{"formula": "vanadium(IV) oxide", "sg": "#63", "case": "(110) surface, thickness t = 9.3 Å", "xc": "DFT-HSE06", "largest spin moment on one atom [μB]": 1.240}
{"formula": "HgCdMgTe3", "sg": "#115", "case": "substitutional In on the Cd site (In_Cd), on 1 of 4 sublattice sites", "xc": "DFT-HSE06", "theoretical widest gap near the Fermi level [eV]": 1.022, "theoretical gap between filled and empty levels [eV]": 0.000}
{"formula": "CuSr2O2Cl", "sg": "#166", "case": "substitutional F on the O site (F_O), on 1 of 8 sublattice sites", "xc": "r²SCAN+D4", "net spin moment of the cell [μB]": 1, "largest spin moment on one atom [μB]": 0.202}
{"formula": "CuAu3", "sg": "#47", "case": "(110) surface, thickness t = 6.1 Å", "xc": "DFT-PBEsol", "work function [eV]": 5.16}
{"formula": "Mo4TaS6Se4", "sg": "#8", "case": "substitutional Bi on the Se site (Bi_Se) (site 2 of 4), on 1 of 8 sublattice sites", "xc": "r²SCAN+D3(BJ)", "lattice constant a [Å]": 12.75, "lattice constant b [Å]": 3.277, "lattice constant c [Å]": 14.73, "mean distance from the doped site to its 3 nearest neighbours [Å]": 2.870, "change in volume per atom [%]": 1.794}
{"formula": "Mo2ZrSe4Te2", "case": "neutral Mo vacancy defect (Vac_Mo) (next to 3 Se and 3 Te) in a sheet, calculated in a cell of 27 atoms", "xc": "DFT-r2SCAN", "remark": "doubtful", "work function [eV]": 4.96}
{"formula": "rock-salt yttrium monosulphide", "case": "(001) surface, thickness t = 13.6 Å", "xc": "DFT-HSE06", "density of states within about 0.2 eV of the Fermi level [states/eV per atom]": 0.336}
{"formula": "ZnV2O4", "sg": "P3m1", "case": "neutral O vacancy (site 5 of 12), 42-atom cell, from the pure elements", "xc": "DFT-r2SCAN", "formation energy [eV]": 5.98}
{"formula": "RhNb5Ta4", "sg": "#123", "xc": "DFT-r2SCAN", "lattice constant a [Å]": 3.277, "lattice constant c [Å]": 16.35, "density [g/cm³]": 12.21, "mean distance to the nearest neighbour [Å]": 2.822, "shortest distance between two atoms [Å]": 2.789}
{"formula": "Nb4N5", "sg": "#87", "case": "(100) surface, thickness t = 10.2 Å", "xc": "DFT-PBEsol", "theoretical band gap [eV]": 0.00}
{"formula": "Hf2CSb", "sg": "#166", "case": "substitutional Ge on the Sb site (Ge_Sb), on 1 of 7 sublattice sites", "xc": "MS1", "substitution energy [eV]": -0.11}
{"formula": "Zn2Pb3S5", "sg": "#8", "case": "substitutional Sb on the S site (Sb_S) (site 3 of 5), on 1 of 15 sublattice sites", "xc": "DFT-r2SCAN", "remark": "doubtful: the moment doesn't fit the electron count, so bands are partly filled on this k-mesh", "net spin moment of the cell [μB]": 0.556, "largest spin moment on one atom [μB]": 0.115}
{"formula": "Al5P3As2", "sg": "#5", "xc": "rSCAN", "remark": "doubtful: it includes the strain energy of another functional's geometry", "formation energy [eV per atom]": -0.72}
{"formula": "Zn2Mg9Sr3", "sg": "#71", "case": "neutral antisite Mg on the Zn sublattice (Mg_Zn), calculated in a cell of 42 atoms", "xc": "AM05", "density of states within about 0.4 eV of the Fermi level [states/eV per atom]": 0.606}
{"formula": "YZnRhGe2", "sg": "I-4m2", "case": "(100) surface, 8.0 Å film", "xc": "DFT-r2SCAN", "density of states within about 0.2 eV of the Fermi level [states/eV per atom]": 0.432}
{"formula": "ZnCo2Y2", "sg": "#71", "case": "(100) surface, thickness t = 6.1 Å", "xc": "HISS", "work function [eV]": 3.38}